DFT (r2SCAN) run on ordered Ti₂BiSb₂.₅As₀.₅ [Amm2, #38], +2.4% isotropic strain within the (010) plane finished: largest Bi–ligand distance in the first coordination shell = 3.004 angstrom, strain perpendicular to the (010) plane = -1.419 %
hybrid DFT (HSE06) run on ordered BaS₀.₂Se₀.₈ [Immm, #71], +2.4% strain along [010], no Poisson relaxation finished: theoretical lowest direct band-gap energy E_dir = 3.023 eV
DFT (PBEsol) run on rock-salt LaO [Fm-3m], -1.5% biaxial strain in the (001) plane finished: product of resistivity and electron mean free path in the ab plane = 8.304 10⁻¹⁶ Ω m², out-of-plane (c-axis) ρλ product = 8.603 10⁻¹⁶ Ω m², elastic strain energy = 7.650 meV per atom, direction-averaged in-plane stress σ_ip (positive for tension) = -5.168 GPa
DFT-LDA run on GeSi10C [P3m1], -2% biaxial strain in the (0001) plane finished: theoretical band gap = 0.00 eV